First-principles data

Within ωB97M-V/SMD//B3LYP-D4, the first transition state in the aqueous cleavage of the Ga-N bond of [Ga(OH)3-NH2]⁻ (a cluster model of GaN in an alkali) by HCl (3 further explicit waters, etchant at 1 mol/L, its parts already together, a path on which the metal first binds the new group; at this point: Ga-Cl forms) is found to have a Ga-N Wiberg bond order (bond to the leaving group) of 0.47, a charge of the central Ga in Knizia's intrinsic atomic orbital scheme of 1.30 e, an IAO charge q(N) of the leaving atom of -0.77 e and a Ga-Cl WBO (bond being formed) of 0.13. Rh single atom + V_Se(top) + V_Se(bottom), nearest pair, in free-standing 1T-PtSe2 monolayer was studied in HSE06+rVV10 on r²SCAN+rVV10 geometries (remark: not checked against measurements; leaving the opening costs more), where its out-of-plane migration barrier through the layer from the landing site equals 1.60 eV. Within harmonic transition-state theory on RPBE//rev-vdW-DF2, the reaction Al(CH3CH(CH2)CH3)(Cp)* → Al(Cp)* + CH3CH(CH2)CH3* on Al/Co-terminated CoAl(110) (remark: the program warned about an electronic state; a much lower path may exist) is found to have a log10(kf/s⁻¹) at 200 °C of 0.6, a log10(kf/s⁻¹) at 300 °C of 3.0 and a log10(kf/s⁻¹) at 400 °C of 4.6. the electron-attachment-induced fragmentation of vapor-phase SiH(NH2) into Si(NH2)⁻ and neutral H was studied in r²SCAN-D4//ωB97X-D3(BJ) (remark: not checked against measurements; a ground state's spin is unsure), where its thermodynamic threshold (T = 0 K) equals 2.89 eV. Within harmonic transition-state theory on optB88-vdW//rev-vdW-DF2, CH3CHCH2(ads) → CH3CHCH(ads) + H(ads) on Si-terminated tetragonal MoSi2(112) (remark: the same calculation in rev-vdW-DF2 missed its lab check on barriers; the surface itself rearranges) is found to have a log10(kf/s⁻¹) at 200 °C of 1.1, a log10(kf/s⁻¹) at 300 °C of 3.2, a log10(kf/s⁻¹) at 400 °C of 4.6, a log₁₀(k_−1/s⁻¹), reverse step, per site with θ = 1 for each reacting adsorbate, T = 300 °C of 0.9 and a log₁₀ of the surface reaction probability per collision from the gas phase at 300 °C of -4.2. Ca-substituted perovskite SrTiO3 (6 Ca on Sr sites per 8 formula units) (one quasi-random structure, cell and atomic positions fully optimized) was studied in DFT (LDA) (remark: not checked against measurements; the perovskite cell's tilts and polarity may come from its cation order), where its total energy relative to the perovskite end members (0.25 SrTiO3 + 0.75 CaTiO3) equals 53.6 meV per formula unit. The reaction N-H* + GeCl4 → N-GeCl3* + HCl on a-Si3N4 with an areal density of 4.3 per nm² for NH2 and 4.3 per nm² for NH (1.16 nm² supercell) was studied in r²SCAN+rVV10 (remark: not checked against measurements; its edge-sharing tetrahedra may be unusually reactive; one patch of a glass that a learned potential made; the adsorbed by-product has given its proton to another atom; the slab has a lower form), where its reaction energy from the separated reactants to the adsorbed products equals -0.47 eV and its energy required to desorb the gaseous product equals 0.41 eV. Within HSE06 on r²SCAN geometries, an O atom (bonded to 1 In and 2 Zn; 3.60 Å from the defect) at interstitial H (charge -1; as a hydroxyl; nearest metals In at 2.7 Å, In at 2.8 Å, In at 2.9 Å, Ga at 2.9 Å and Zn at 3.1 Å) in a-InGaZnO (In:Ga:Zn = 3:1:1) (remark: such values missed their lab check; a learned potential made the glass; it may ionize in a larger cell; metals trap two of the electrons, and in HSE06 such forms are almost never as stable as charge +1; includes a lasting rearrangement of the glass) is found to have an oxygen-17 quadrupolar coupling C_Q of 5.30 MHz. Mg on Al's site next to interstitial H in α-Al2O3 (R-3c) (charge +1, spin 1/2, about C1 symmetry, nucleus: O with 4 Al at 1.87 to 2.03 Å, 2.46 Å from the atom with the most spin) was studied in PBEsol on HSE06 geometries (remark: this charge is never the stable one), where its ¹⁷O isotropic hyperfine coupling constant equals -11.8 MHz, its anisotropic part b of the ¹⁷O hyperfine interaction (A∥ = a_iso + 2b) equals -26.2 MHz, its ¹⁷O nuclear quadrupole coupling e²Qq/h equals -1.06 MHz and its net unpaired spin inside the atomic Voronoi polyhedron equals 0.161 electrons. the asymmetric 8.9° tilt grain boundary about [111], (0 1 -1)/(1 5 -6) in fcc Ir was studied in DFT (r2SCAN), where its Vxs/A equals 0.25 Å and its minimum Ir-Ir internuclear distance equals 2.38 Å. Within rev-vdW-DF2 on r²SCAN+rVV10 geometries, one Ne atom in amorphous SiOCN (hydrogen content 11 at.%, cell composition Si40O40N18C10H14) (lowest-energy interstitial site of one cell, centre 2.88 Å from the nearest pristine host atom, shortest contact with the host Ne···H 2.87 Å) (remark: not checked against measurements; the glass is a bond-switching model) is found to have a gas insertion energy E_ins (w.r.t. the free gas, negative for binding) of -0.10 eV. Within r²SCAN+rVV10, the reaction O-Hf(NMe2)3* → O-HfH(NMe2)2* + MeN=CH2 (β-hydride elimination; following O-H* + Hf(NMe2)4 → O-Hf(NMe2)3* + HNMe2; the grafted Hf is bonded to two O of the surface) on hydroxylated HfO2 (monoclinic) (-111), 2.3 terminal + 2.3 bridging OH/nm^2 (1.31 nm² surface cell) (remark: not checked against measurements) is found to have an energy change of reaction, final state = separated products of 2.52 eV, an E_rxn to the isolated products, best site sampled of 2.41 eV, a ΔE_rxn (adsorbed products, before desorption) of 1.71 eV and an energy of desorption of the gaseous product of 0.81 eV. Within vdW-DF2, Si(OEt)4 adsorbed on bare TiN(100) (coverage 0.86 per nm², intact) is found to have a shortest interfacial O-Ti bond, adsorbate O to substrate Ti of 2.12 Å. the scandium iridium boride ScIr3B (No. 221) (relaxed using the r2SCAN functional) was studied in r²SCAN + Boltzmann transport with a constant relaxation time (remark: this method missed its lab check on Hall coefficients for a constant mean free path), where its ordinary low-field Hall coefficient RH at 295 K (negative for electrons) equals 0.132 ×10⁻¹⁰ m³/C. solid Zr(C5H4SiMe3)(C7H7) (C5H4SiMe3 has SMILES C[Si](C)(C)c1cc[cH-]c1, C7H7 has SMILES C1=CC=C[CH-]C=C1) (molecular crystal, SG P21/c, 4 f.u./primitive cell) was studied in r²SCAN-D4//rev-vdW-DF2 (remark: the same calculation in rev-vdW-DF2 missed its lab check on differences between like compounds; melting and decomposition are ignored; this method overstates metal-organics' vapor pressures, on average over tenfold), where its log₁₀(P_sat/Pa) at 25 °C equals -0.3, its log₁₀(P_sat/Pa) at 75 °C equals 2.1, its log₁₀(P_sat/Pa) at 125 °C equals 4.0, its log₁₀(P_sat/Pa) at 175 °C equals 5.4 and its T_sub at a vapor pressure of 1 Torr equals 348 K. wurtzite Al0.67Sc0.33N with O on 6.25% of the anion sites and compensating vacancies on 2.08% of the cation sites (stress-free, one quasi-random Al31Sc16N45O3 cell) was studied in DFT (LDA) (remark: not checked against measurements), where its a lattice parameter equals 3.246 Å and its c equals 4.925 Å.